At the HSE06 hybrid DFT level, chlorine incorporated in place of oxygen in an amorphous InGaZnO4 network quenched at 270 kelvin per picosecond (O site originally coordinated by two Ga at 1.82 and 1.84 Å and one In at 2.31 Å) (remark: a learned potential made the glass; not checked against measurements; one site in one model; may include the glass's own relaxation; includes a lasting rearrangement of the glass) shows a trap depth E_c − E_t (+/-) of -0.22 eV.